AM05 gives ordered Sn₀.₁₂₅Si₀.₈₇₅ (P4̄3m) (+0.5% biaxial strain in the (001) plane) a cell volume per atom of 21.8 Å^3/atom.
MACE-MPA-0 (machine-learned potential) gives RbTiOSe (Pmm2) a softest optical mode frequency at q = 0 (negative if unstable) of 45.52 cm⁻¹.